r²SCAN gives SrPd6Cu6 in Immm a cell volume per atom of 14.6 Å³ per atom.
r²SCAN predicts that half-Heusler SnInLi has an In 5s projected DOS at the Fermi level (states/eV per In atom) of 0.014, an In 5p projected DOS at the Fermi level (states/eV per In atom) of 0.027, a Sn 5s projected DOS at the Fermi level (states/eV per Sn atom) of 0.013 and a Sn 5p projected DOS at the Fermi level (states/eV per Sn atom) of 0.057.
r²SCAN predicts that MgNbCo2 in Fm-3m has a Nb 4d projected DOS at the Fermi level (states/eV per Nb atom) of 0.47 and a Co 3d projected DOS at the Fermi level (states/eV per Co atom) of 0.27.
r2SCAN+rVV10 shifted to the HSE06 gap gives URb₅S₅ in #12 a static index of refraction (electronic only) of 1.98, a high-frequency dielectric constant ε∞ of 3.90, a refractive index at 589 nm of 2.10, a static electronic birefringence of 0.014, an optical anisotropy Δn (589 nm) of 0.070 and a direct optical absorption onset E_onset at 1 μm⁻¹ of 2.85 eV.